{"compound": "A15 Ti3Ir", "system": "-2.4% strain along [111], no Poisson relaxation", "method": "PET-MAD-S 1.6 (machine-learned potential)", "strain energy [meV/atom]": 6.353, "σ_uniaxial (tensile > 0) [GPa]": -5.494}
{"compound": "Ba3ZrTi2O9", "space_group": "#25", "system": "ε_[001] = -1%, uniaxial", "method": "rigid-ion Morse (force field)", "remark": "doubtful", "strain energy [meV/atom]": 0.960, "σ_uniaxial (tensile > 0) [GPa]": -2.326}
{"compound": "RuCoNi", "space_group": "#8", "system": "ε_biax = +2.4% in the (100) plane", "method": "SevenNet-0 (machine-learned potential)", "strain energy [meV/atom]": 6.232, "mean in-plane normal stress in the tension-positive convention [GPa]": 3.293}
{"compound": "CuAu-I ordered In0.5Ga0.5As", "space_group": "#115", "system": "+3% strain along [110], no Poisson relaxation", "method": "PBE", "strain energy [meV/atom]": 5.589, "σ_uniaxial (tensile > 0) [GPa]": 2.374}
{"compound": "SrPbRu2O6", "space_group": "I-42m", "system": "+0.8% biaxial strain in the (100) plane", "method": "MACE-MPA-0 (machine-learned potential)", "strain energy [meV/atom]": 1.055, "mean in-plane normal stress in the tension-positive convention [GPa]": 1.659}
{"compound": "Ti2W3CN4", "space_group": "#156", "system": "ε_biax = -1.5% in the (0001) plane", "method": "PET-MAD-S 1.6 (machine-learned potential)", "strain energy [meV/atom]": 8.541, "mean in-plane normal stress in the tension-positive convention [GPa]": -9.284}
{"compound": "SnPbSeTe", "space_group": "#123", "system": "+3% strain along [001], no Poisson relaxation", "method": "LDA", "strain energy [meV/atom]": 10.47, "σ_uniaxial (tensile > 0) [GPa]": 3.643}
{"compound": "CuAlO2", "space_group": "#122", "system": "(001)-plane biaxial strain: +2.4%, cell clamped out of plane", "method": "SevenNet-0 (machine-learned potential)", "strain energy [meV/atom]": 12.28, "mean in-plane normal stress in the tension-positive convention [GPa]": 6.767}
{"compound": "TiNbO4", "space_group": "#65", "system": "shear strain of +4.5% between the [001] and [010] directions", "method": "SevenNet-l3i5 (machine-learned potential)", "strain energy [meV/atom]": 6.241, "shear stress τ [GPa]": 3.846}
{"compound": "alpha-Si3N4", "system": "(10-10)-plane biaxial strain: +2.4%, cell clamped out of plane", "method": "PBE", "strain energy [meV/atom]": 19.44, "mean in-plane normal stress in the tension-positive convention [GPa]": 11.83}
{"compound": "cubic CaF2", "system": "shear strain of +4.5% between the [001] and [110] directions", "method": "revPBE", "strain energy [meV/atom]": 2.214, "shear stress τ [GPa]": 1.078}
{"compound": "Nowotny–Juza LiZnP", "system": "ε_[001] = +1%, uniaxial", "method": "PET-OMat-S (machine-learned potential)", "strain energy [meV/atom]": 0.613, "σ_uniaxial (tensile > 0) [GPa]": 1.241}
{"compound": "Rb2ScAgCl6", "space_group": "#123", "system": "ε_[110] = +1%, uniaxial", "method": "SevenNet-l3i5 (machine-learned potential)", "strain energy [meV/atom]": 0.213, "σ_uniaxial (tensile > 0) [GPa]": 0.226}
{"compound": "ordered Hf0.25Zr0.75Se2", "space_group": "#164", "system": "ε_biax = +0.5% in the (0001) plane", "method": "MACE-MPA-0+D3(BJ) (machine-learned potential)", "strain energy [meV/atom]": 0.467, "mean in-plane normal stress in the tension-positive convention [GPa]": 0.605}
{"compound": "Ba2HfZrO6", "space_group": "#225", "system": "ε_biax = -0.5% in the (001) plane", "method": "PBEsol", "strain energy [meV/atom]": 0.981, "mean in-plane normal stress in the tension-positive convention [GPa]": -1.935}
{"compound": "Sn2Ge3Se3Te2", "space_group": "#160", "system": "ε_[010] = +2.4%, uniaxial", "method": "PBEsol", "strain energy [meV/atom]": 2.985, "σ_uniaxial (tensile > 0) [GPa]": 1.606}
{"compound": "InGaAl2O6", "space_group": "Cm", "system": "+1.5% shear strain between [001] and [010]", "method": "MACE-MPA-0 (machine-learned potential)", "strain energy [meV/atom]": 0.162, "shear stress τ [GPa]": 0.310}
{"compound": "Ga5AlN6", "space_group": "#157", "system": "(0001)-plane biaxial strain: +1.5%, cell clamped out of plane", "method": "PET-OMat-S+D3(BJ) (machine-learned potential)", "strain energy [meV/atom]": 7.012, "mean in-plane normal stress in the tension-positive convention [GPa]": 6.435}
{"compound": "Al2PAs", "space_group": "R3m", "system": "-3% biaxial strain in the (0001) plane", "method": "GFN1-xTB (tight binding)", "strain energy [meV/atom]": 18.68, "mean in-plane normal stress in the tension-positive convention [GPa]": -4.864}
{"compound": "Pb5SnSe6", "space_group": "#10", "system": "(010)-plane biaxial strain: +1.6%, cell clamped out of plane", "method": "PET-OMat-S (machine-learned potential)", "strain energy [meV/atom]": 4.650, "mean in-plane normal stress in the tension-positive convention [GPa]": 1.527}
{"compound": "inverse Heusler Mn2CoGe", "system": "+1% strain along [001], no Poisson relaxation", "method": "CHGNet 0.3.0 (machine-learned potential)", "strain energy [meV/atom]": 0.603, "σ_uniaxial (tensile > 0) [GPa]": 1.630}
{"compound": "Hf2TiVO8", "space_group": "#6", "system": "(010)-plane biaxial strain: +2.25%, cell clamped out of plane", "method": "PBEsol", "remark": "doubtful", "strain energy [meV/atom]": 14.26}
{"compound": "Li4Cl3Br", "space_group": "C2/m", "system": "+3% biaxial strain in the (001) plane, other dimensions held", "method": "PBEsol", "strain energy [meV/atom]": 6.624, "mean in-plane normal stress in the tension-positive convention [GPa]": 2.039}
{"compound": "Co2PtNiGe8", "space_group": "#12", "system": "ε_biax = +1.6% in the (001) plane", "method": "PET-OMat-S (machine-learned potential)", "strain energy [meV/atom]": 2.840, "mean in-plane normal stress in the tension-positive convention [GPa]": 1.888}